Calculated properties

TaSi5C6 in P3m1, trigonal, N dopant on a C site (N(C)) (site 3 of 6), substituted fraction x = 1/24 by r2SCAN => mean density of states in a window of roughly ±0.4 eV centred on EF 0.166 states/eV per atom
titanium chromium nitride Ti3CrN4 in P4/mmm, tetragonal, C dopant on a N site (C(N)) (next to 1 Cr and 5 Ti), substituted fraction x = 1/16 by r2SCAN => unit-cell edge length a 2.994 Å, lattice parameter c 8.424 Å, average nearest-neighbor distance at the 6-coordinate dopant site 2.094 Å, volume change per atom 0.338 %
ordered Sn0.5Ge0.5Se0.25Te0.75 in Cm, monoclinic, (010) slab, 8.6 Å thick by PBE => electron affinity χ 3.99 eV
ordered TiSi0.5Ge0.5 in P-6m2, hexagonal by optB88-vdW => mean density of states in a window of roughly ±0.4 eV centred on EF 0.540 states/eV per atom
ordered AlSb0.5P0.5 in R3m, rhombohedral, (11-20) slab, 8.2 Å thick by PBE+D2 => valence band maximum below the vacuum level 5.14 eV
Bi-I, (0001) slab, 7.8 Å thick by PET-OMAD-S (machine-learned potential) => E_surf 0.25 J m⁻² [measured: Bi (phase not stated): mean surface energy 0.5 J/m² (513 K)]
Ti2Pt2GeSi in P-4m2, neutral Ti vacancy (site 1 of 2), under -0.75% of biaxial strain in the (001) plane, 48-atom cell by r2SCAN => largest single-site spin moment (m_max) 0.113 μ_B
CsKCl2 in Cmcm by PBEsol => harmonic mean of the directional hole effective masses 2.217 m_0